With r2SCAN+U, we obtain for monoclinic CoTi₂O₁₀P₂ [P2₁/c] (temp. 600 K) a κL of 2.8 W/mK, an isotopically pure κph of 2.8 W/mK, a lattice contribution to the thermal conductivity with 100 nm grains of 2.5 W/mK, a phonon thermal diffusivity of 0.89 mm²/s, a ρc_v of 3.12 MJ/(m³ K) and a mode-heat-capacity-weighted average anharmonic linewidth as a percentage of frequency of 3.9.

Calculations on holes in K2TeS3 [P21/c] with r2SCAN + SOC (remark: The holes are so heavy that they may hop rather than move in bands, which the calculation assumes) yield a Seebeck coefficient at 900 K and a carrier concentration of 1e+18 cm⁻³ of 824 uV/K, a Seebeck coefficient at 900 K and a carrier concentration of 1e+19 cm⁻³ of 626 uV/K, a Seebeck coefficient at 900 K and a carrier concentration of 1e+20 cm⁻³ of 427 uV/K and a Seebeck coefficient at 900 K and a carrier concentration of 1e+21 cm⁻³ of 229 uV/K.

Calculations on tetragonal AgCsCl₂ with r2SCAN+rVV10 and r2SCAN yield a strongest infrared line wavenumber of 148 cm⁻¹, an integrated intensity of the strongest infrared absorption band of 119 km/mol, an IR intensity summed over all modes of 338 km/mol and a highest LO frequency of the IR-active modes of 242 cm⁻¹.

Calculations on InSiS3 [C2/m] (at 300 K) with r2SCAN+rVV10 yield a median mean free path of heat-carrying phonons of 8.3 nm, a v_median of heat-carrying phonons of 2.4 km/s and a median phonon lifetime (heat-carrying modes) of 4.0 ps.

With HSE06 + SOC, we obtain for n-type conduction in tetragonal AlMg₂CuSe₄ [I-42m] a Seebeck coefficient at 600 K and a carrier concentration of 1e+18 cm⁻³ of -369 uV/K, a Seebeck coefficient at 600 K and a carrier concentration of 1e+19 cm⁻³ of -183 uV/K and a Seebeck coefficient at 600 K and a carrier concentration of 1e+20 cm⁻³ of -57 uV/K.

Calculations on monoclinic AlBaBO₄ [Cm] with r2SCAN meta-GGA yield a largest component of the Pockels tensor of 6.25 pm/V, a maximum electro-optic figure of merit n³r of 30.6 pm/V and a maximum electro-optic figure of merit n³r/ε (ε along the field) of 2.75 pm/V.

With r2SCAN+rVV10, we obtain for tetragonal BeZnTe₂ [I-42d] (temp. 300 K) a median mean free path of heat-carrying phonons of 200 nm, a v_median of heat-carrying phonons of 2.2 km/s and a median phonon lifetime (heat-carrying modes) of 93 ps.

With r2SCAN meta-GGA, we obtain for rhombohedral ordered CaSe₀.₅S₀.₅ [R-3m] an energy above hull (E_hull) of 7 meV per atom, a cohesive energy of the solid of 4.80 eV per atom and a calculated density of 3.23 g/cm^3.

With r2SCAN+U, we obtain for orthorhombic Cr₂MnTeO₈ [Cmmm] an average on-site force constant of Mn of 423 N/m, an average on-site force constant of Cr of 358 N/m, an average on-site force constant of Te of 688 N/m and an average on-site force constant of O of 259 N/m.

Calculations on rhombohedral CrP₂Se₆ [R3] with r2SCAN+rVV10 yield a phonon cut-off frequency ν_max of 496 cm⁻¹, a DOS-weighted average phonon frequency ωav of 189 cm⁻¹, a Debye temperature from the mean phonon frequency of 362 K, a largest frequency gap in the phonon band structure of 98 cm⁻¹, a vibrational zero-point energy of 35.1 meV per atom and a specific heat cv at 298 K of 0.348 J g⁻¹ K⁻¹.

With r2SCAN + SOC, we obtain for n-type conduction in trigonal Na₂N₂H₁₈B₁₂ [P-3m1] a Seebeck coefficient at 900 K and a carrier concentration of 1e+18 cm⁻³ of -545 uV/K, a Seebeck coefficient at 900 K and a carrier concentration of 1e+19 cm⁻³ of -348 uV/K and a Seebeck coefficient at 900 K and a carrier concentration of 1e+20 cm⁻³ of -164 uV/K.

Calculations on n-type conduction in rhombohedral AuCoSe₂ [R-3m] with r2SCAN + SOC (remark: The undoped crystal's own electrons and holes change the coefficient by 10 μV/K or more up to 10²⁰ per cm³ at 300 K, up to 10²⁰ at 600 K and up to 10²¹ at 900 K, and the second set's often at heavier doping and lower temperature too. Those values hang on the overlap, and on giving electrons and holes the same relaxation time. r2SCAN can close a real gap. HSE06 gives these bands a gap of 0.36 eV) yield a highest power factor normalised by the relaxation time at 600 K with a Seebeck coefficient of magnitude no less than 100 microvolts per K of 49 ×10¹⁰ W/(m K² s).

With r2SCAN meta-GGA, we obtain for tetragonal zirconium(II) hydride a relative increase in electrical resistivity with temperature at 300 K of 0.40 % per K, a specific electrical resistance at 77 K of 2.5 μΩ·cm, an electrical resistivity ρ at 300 K of a 8 nm wire oriented along the most favourable of the three axes of 37 μΩ·cm, an electronic mean free path λ at T = 300 K weighted by contribution to the current of 14 nm, a Drude momentum relaxation time at 300 K of 23 fs and a κe (Wiedemann–Franz, 300 K) of 48 W/mK.

Calculations on orthorhombic PdBaO₂ [Cmcm] with r2SCAN meta-GGA yield an atomic volume of 19.0 Å^3/atom.

Calculations on Li3CuO3 [P42/mnm] with r2SCAN meta-GGA yield a static dielectric constant κ of 13.8.

With HSE06 + SOC, we obtain for n-type conduction in orthorhombic Sr₃Se₂S [Immm] a Seebeck coefficient at 900 K and a carrier concentration of 1e+18 cm⁻³ of -630 uV/K, a Seebeck coefficient at 900 K and a carrier concentration of 1e+19 cm⁻³ of -433 uV/K, a Seebeck coefficient at 900 K and a carrier concentration of 1e+20 cm⁻³ of -240 uV/K and a Seebeck coefficient at 900 K and a carrier concentration of 1e+21 cm⁻³ of -84 uV/K.